compound, system, theory, result
third intermediate in the aqueous cleavage of the Si-N bond of Si(NHSiH3)2(NH2)-NH2 (a cluster model of silicon nitride) by HO2⁻ (keeping its O-O bond), "3 further explicit waters, etchant at 1 mol/L, associative path; at this point: adduct", B3LYP-D4/C-PCM, Si–N(leaving group) distance 2.036 Å; interatomic distance between Si and O in the new bond 1.718 Å; new bond–leaving group bond angle 87 °
first intermediate in the aqueous cleavage of the Si-N bond of Si(OSiH3)(NH2)2-NHSiH3 (a cluster model of silicon oxynitride) by two HF, "3 further explicit waters, etchant at 1 mol/L, its parts already together, associative path; at this point: adduct", B3LYP-D4/C-PCM, Si–N(leaving group) distance 1.726 Å; interatomic distance between Si and F in the new bond 1.733 Å; new bond–leaving group bond angle 91 °
fifth transition state in the aqueous cleavage of the Si-N bond of SiF2-NH in the ring SiF2NH(SiH2NH)3 (a cluster model of silicon nitride) by HF, "3 further explicit waters, etchant at 1 mol/L, associative path; at this point: Si-N breaks", B3LYP-D4/C-PCM, Si–N(leaving group) distance 3.147 Å; abs(ν_imag) 66 cm⁻¹
second intermediate in the aqueous cleavage of the Si-N bond of Si(OSiH3)2(NH2)-NHSiH3 (a cluster model of silicon oxynitride) by F⁻ with NH4⁺, "3 further explicit waters, etchant at 1 mol/L, its parts already together, associative path; at this point: adduct", B3LYP-D4/C-PCM, Si–N(leaving group) distance 1.722 Å; interatomic distance between Si and F in the new bond 1.667 Å; new bond–leaving group bond angle 122 °
first transition state of the Si-N bond-breaking wet-etch reaction between aqueous HF and Si(OH)3-NH2 (SiN_x cluster model), "2 further explicit waters, etchant at 1 mol/L, associative path; at this point: Si-F forms", B3LYP-D4/C-PCM, Si–N(leaving group) distance 1.846 Å; abs(ν_imag) 106 cm⁻¹; interatomic distance r(Si-F) for the developing bond 2.569 Å; bond angle between the attacking and departing groups 171 °
the fourth transition state in the aqueous cleavage of the Si-N bond of SiF3-NHSiH3 (a cluster model of silicon nitride) by F⁻, "2 further explicit waters, etchant at 1 mol/L, associative path; at this point: Si-N breaks", B3LYP-D4/C-PCM, Si–N(leaving group) distance 3.158 Å; abs(ν_imag) 69 cm⁻¹
first intermediate species in the mechanism by which H2F3⁻ splits the Si–N linkage of Si(CH3)(NH2)2–NHSiH3 (a molecular cluster model of SiCN) in water, "3 further explicit waters, etchant at 1 mol/L, associative path; at this point: adduct", B3LYP-D4/C-PCM, Si–N(leaving group) distance 1.755 Å; interatomic distance between Si and F in the new bond 1.742 Å; new bond–leaving group bond angle 90 °
second transition state of the Si-N bond-breaking wet-etch reaction of Si(OH)2F-NHSiH3 (SiN_x cluster model) with aqueous H2F3⁻, "3 further explicit waters, etchant at 1 mol/L, associative path; at this point: Si-N breaks", B3LYP-D4/C-PCM, Si–N(leaving group) distance 2.629 Å; abs(ν_imag) 69 cm⁻¹
the second intermediate in the aqueous cleavage of the Si-N bond of SiF3-N(SiH3)2 (a cluster model of silicon nitride) by OH⁻, "4 further explicit waters, etchant at 1 mol/L, associative path; at this point: adduct", B3LYP-D4/C-PCM, Si–N(leaving group) distance 1.753 Å; interatomic distance between Si and O in the new bond 1.668 Å; new bond–leaving group bond angle 124 °
third intermediate in the aqueous cleavage of the Si-N bond of Si(NH2)F2-N(SiH3)2 (a cluster model of silicon nitride) by HF with H3PO4, "3 further explicit waters, etchant at 1 mol/L, its parts already together, associative path; at this point: adduct", B3LYP-D4/C-PCM, Si–N(leaving group) distance 1.973 Å; interatomic distance between Si and O in the new bond 1.740 Å; new bond–leaving group bond angle 92 °
second transition state for cleavage of the Si–N bond in the SiCN cluster model SiF3-NHSi(CH3)3 by OH⁻ in water, "3 further explicit waters, etchant at 1 mol/L, associative path; at this point: H transfer", B3LYP-D4/C-PCM, Si–N(leaving group) distance 1.811 Å; abs(ν_imag) 356 cm⁻¹
first transition state in the aqueous cleavage of the Si-N bond of SiCl(OH)2-NHSiH3 (a cluster model of nitride with leftover Cl) by HF2⁻ with NH4⁺, "3 further explicit waters, etchant at 1 mol/L, its parts already together, associative path; at this point: Si-F forms and H transfer", B3LYP-D4/C-PCM, Si–N(leaving group) distance 1.702 Å; abs(ν_imag) 161 cm⁻¹; interatomic distance r(Si-F) for the developing bond 2.394 Å; bond angle between the attacking and departing groups 77 °